DFT results

Compound	System	Theory	Remark	Result
Zn-Hf co-doped wurtzite AlN with 8.33% Zn and 8.33% Hf on the cation sites	(0001) growth plane, +1% biaxial strain, disorder represented by a single quasi-random Al40Zn4Hf4N48 supercell	r²SCAN	the same calculation in r2SCAN+rVV10 missed its lab check	electromechanical coupling kt² 10.6 %
gaseous BEt	name: ethylboron	B2GP-PLYP-D3(BJ)//ωB97X-D3(BJ)	-	vertical ionization energy 8.43 eV
Ru(0001), with a quarter layer of O in hcp hollows (2×2)	C atom (in C5CrO5; bonded to O and Cr, and to 3 Ru of the surface; one of 2 alike) of reacted Cr(CO)6 (split into C5CrO5 (on Ru) and CO (on Ru)), coverage 0.99 per nm²	r2SCAN on r2SCAN+rVV10 geometries	other products may be lower	Bader charge of C (ground state) 0.48 e; Bader charge of C (with the core hole, counting its charge) -0.19 e; adsorbate's gain of Bader electrons with the core hole (which overstates the charge transfer) 1.07
SiPh(OMe)3 adsorbed on β-Si3N4(0001) with 6.0 F and 6.0 NH per nm²	coverage 0.67 per nm², intact	r2SCAN+rVV10	-	deformation energy of the surface 0.04 eV; deformation energy of the adsorbate 0.05 eV; interaction energy of the deformed adsorbate and surface -0.90 eV; nonlocal dispersion term of the adsorption energy -0.48 eV
Al_Se in free-standing monolayer 2H-WSe2	-	r2SCAN+rVV10	such values missed their lab check	transition level above valence band (-1/-2) 2.26 eV; transition level below conduction band (-1/-2) -0.56 eV; transition level relative to the vacuum level (-1/-2) -3.09 eV
H-loss channel forming Fe(CO)4⁻ in DEA to gaseous FeH(CO)4	-	r2SCAN-D4//ωB97X-D3(BJ)	not checked against measurements	thermochemical threshold energy at 0 K 0.01 eV
reduced-density amorphous InGaZnO4 (ρ = 4.75 g cm⁻³)	O atom (bonded to 1 In, 1 Ga and 1 Zn; 2.97 Å from the defect) at an O vacancy (charge +2; the missing O was bonded to 2 In and 1 Ga; nearest metals Ga at 1.7 Å, In at 2.5 Å, In at 2.7 Å, Zn at 3.1 Å and In at 3.4 Å)	HSE06 on r2SCAN geometries	such values missed their lab check; a learned potential made the glass	quadrupole coupling C_Q of ¹⁷O 4.81 MHz
CH3CCHCCH3* → CH3CCHCCH2* + H* on Al/Rh-terminated RhAl(110)	-	optB88-vdW//rev-vdW-DF2	the same calculation in rev-vdW-DF2 missed its lab check	activation barrier from the adsorbed reactant 0.42 eV
perovskite SrHfO3 with 2 Nb substituting for Hf and 1 Sr vacancy per 8 formula units	lowest-energy configuration found, zero stress, space group P1, pseudocubic axes with a ≤ b ≤ c	PBEsol on r2SCAN+rVV10 geometries	not checked against measurements	mean Born effective charge of Sr along a 2.46 e; mean Born effective charge of Sr along b 2.51 e; mean Born effective charge of Sr along c 2.52 e; mean Born effective charge of Hf along a 6.05 e; mean Born effective charge of Hf along b 5.98 e; mean Born effective charge of Hf along c 6.13 e
cleavage of hydrogen from surface-bound CH3CC, with CH2CC and H both staying adsorbed, on CoSi2(111) terminated by silicon	-	harmonic transition-state theory on RPBE//rev-vdW-DF2	-	log10 of the forward rate constant in s⁻¹ (200 °C) -2.7; log10 of the forward rate constant in s⁻¹ (300 °C) 0.0; log10 of the forward rate constant in s⁻¹ (400 °C) 1.8; log10 of the backward rate constant in s⁻¹ (300 °C, per site at unit coverages) 3.7
amorphous SiBCN with 8 at.% H (Si28B24N54C8H10 model)	reaction Si-C + NH3 → Si-NH2 + H-C of one molecule with one Si-C bond, one representative 1.88 Å Si–C bond, first shell of attacked Si: 3 N + 1 C, of leaving C: 1 B + 3 Si at 77°, 99° and 115° from the bond, values at the reaction saddle point	r2SCAN+rVV10	the glass is a bond-switching model; other bonds change too; the highest of 2 saddles; the H passes by way of another atom; a higher saddle may lie on the way; the search may have missed a lower form	imaginary wavenumber with the rest of the glass held still 948 cm-1; distance from the attacked Si to the leaving C 2.16 Å; distance from the attacked Si to the molecule's N 1.88 Å; distance from the molecule's N to the transferred H 1.53 Å; distance from the leaving C to the transferred H 2.93 Å
ZB GaAs	H_i-H_i associate, charge state 0	r²SCAN	such values missed their lab check, which had only other elements; one k-point can split like atoms by about 0.3 eV	initial-state Ga 2p binding-energy shift from the perfect crystal (mean over 4 atoms 2.5 Å from the defect's centre) 0.04 eV; initial-state Ga 2p binding-energy shift from the perfect crystal (mean over 4 atoms 4.7 Å from the defect's centre) 0.00 eV